Simulation summary

| Compound | Symmetry | Case | Functional | Remark | Result |
|---|---|---|---|---|---|
| (100) potassium cyanamide surface | C2/m, #12 | t_film = 5.4 Å | r²SCAN | doubtful | computed electronic band gap 2.41 eV |
| Y₂TaNbSi₂ | P4̄m2, #115 | Hᵢ⁰ defect, 24-site supercell | GGA-PBEsol | - | density of states within about 0.4 eV of the Fermi energy 0.679 states/eV per atom |